Computed values

compound & space group & system & method & remark & result \\
\hline
KHg2 & Imma & (110) surface, 6.5 Å film & r2SCAN meta-GGA & doubtful & work function 2.69 eV \\
Mg1 N2 Sn1 & R3m, no. 160 & (11-20) face, 5.1 Å thin film & r2SCAN meta-GGA & - & electron affinity 4.69 eV \\